Simulation summary

At the vdW-DF3-opt1 level, Al3CuRh2 (P4/mmm, #123) (remark: doubtful: it includes the strain energy of another functional's geometry) shows an enthalpy of formation of -0.80 eV/atom.